{"formula": "triclinic C14H12Ag2F6N4S4", "sg": "P-1", "xc": "optPBE-vdW", "remark": "doubtful", "hole mass (harmonic mean over directions) [m_e]": 7.183}
{"formula": "orthorhombic sulfur", "sg": "Cmcm", "case": "at 4.5 GPa", "xc": "TASK", "remark": "doubtful", "hole mass (harmonic mean over directions) [m_e]": 0.534}
{"formula": "cubic ScGaBr6", "sg": "Fm-3m", "xc": "PBEsol", "remark": "doubtful", "hole mass (harmonic mean over directions) [m_e]": 1.013}
{"formula": "CsIBr", "sg": "Cm", "xc": "HISS", "remark": "doubtful", "hole mass (harmonic mean over directions) [m_e]": 0.383}
{"formula": "Mg2Hg2BeZn3S8", "sg": "Pm", "xc": "LAK", "hole mass (harmonic mean over directions) [m_e]": 0.643}
{"formula": "monoclinic C2H6Zn", "sg": "P21/c", "xc": "r2SCAN+D3(BJ)", "remark": "doubtful", "hole mass (harmonic mean over directions) [m_e]": 2.455}
{"formula": "hexagonal CaCdOS", "sg": "P63mc", "xc": "LDA", "hole mass (harmonic mean over directions) [m_e]": 0.493}
{"formula": "Rb2SrSn2S4", "sg": "C2/m", "case": "+2% biaxial strain in the (001) plane, other dimensions held", "xc": "PBEsol", "remark": "doubtful", "hole mass (harmonic mean over directions) [m_e]": 0.559}
{"formula": "tetragonal Cs2HfBr5I", "sg": "I4mm", "case": "+2% biaxial strain in the (110) plane", "xc": "LAK", "hole mass (harmonic mean over directions) [m_e]": 1.102}
{"formula": "PtS2", "sg": "P63mc", "case": "on the lattice of PbS2", "xc": "LDA", "remark": "doubtful: it relaxed to a cell whose proportions differ from the given one's by over 8%", "hole mass (harmonic mean over directions) [m_e]": 0.889, "elastic constant C11 [GPa]": 106.7, "elastic constant C12 [GPa]": -3.15, "elastic constant C13 [GPa]": -9.63, "elastic constant C33 [GPa]": -9.24}
{"formula": "Sn2S3Se", "sg": "P3m1", "case": "+3% biaxial strain in the (0001) plane, other dimensions held", "xc": "rev-vdW-DF2", "hole mass (harmonic mean over directions) [m_e]": 0.669, "energy relative to the unstrained cell [meV/atom]": 18.04, "mean in-plane stress, positive in tension [GPa]": 3.807}
{"formula": "orthorhombic CN2OSe2", "sg": "P212121", "xc": "rev-vdW-DF2", "remark": "doubtful", "hole mass (harmonic mean over directions) [m_e]": 3.109}